r²SCAN with HSE06 band edges predicts that Sb on the Ge site in silver metagermanate (space group P2$_{1}$2$_{1}$2$_{1}$) (reservoirs: phases into which the host would decompose) has a formation energy for E$_{F}$ in the middle of the band gap of 1.55 eV.
r²SCAN with HSE06 band edges gives K on the Ba site in cubic barium metastannate (at the defect's most favorable μ limit) (remark: further charges may be stable) a formation energy for E$_{F}$ in the middle of the band gap of 1.03 eV.
r²SCAN+rVV10 with HSE06 band edges predicts that K on the Au site in Au$_{2}$(SeO$_{3}$)$_{2}$(SeO$_{4}$) (space group Cmc2$_{1}$) (reservoirs: phases into which the host would decompose) (remark: further charges may be stable) has a formation energy for E$_{F}$ in the middle of the band gap of 4.08 eV.
r²SCAN with HSE06 band edges predicts that a La antisite on the Ba site in BaLa$_{2}$ZnO$_{5}$ (space group I4/mcm) (at the defect's most favorable μ limit) (remark: further charges may be stable) has a formation energy for E$_{F}$ in the middle of the band gap of 0.44 eV.